First-principles data

PET-MAD-S 1.6 (machine-learned potential) predicts that MoPt4 [I4/m] (+2.4% (001) biaxial strain) has an elastic strain energy of 15.88 meV per atom and a half-trace of the in-plane stress tensor (compression negative) of 6.817 GPa.